Simulation summary

r²SCAN gives Sc2Fe3Ru (space group R-3m) (remark: metallic, and in good metals electrons carry most of the heat) a K/G of 1.95, a speed of longitudinal sound waves of 5.86 km s⁻¹, a shear sound velocity of 3.23 km s⁻¹, an average sound velocity of 3.60 km s⁻¹, a Debye temperature θD of 433 K and a κL,min of 1.1 W/m-K.